First-principles data

When an O atom (bonded to 1 In and 2 Ga; 3.43 Å from the defect) at an O vacancy (charge 0; the missing O was bonded to 1 In and 2 Zn; nearest metals Zn at 1.9 Å, In at 1.9 Å, Zn at 2.3 Å, Ga at 2.8 Å and Ga at 3.0 Å) in amorphous form of InGaZnO4 is calculated with r2SCAN (remark: not checked against measurements; a learned potential made the glass; with the core hole its sign may differ), the initial-state ΔBE(O 1s) vs. the O mean in the defect-free film is 0.19 eV and the initial-state O 1s core-level binding energy shift relative to the same atom in the defect-free structure is 0.01 eV.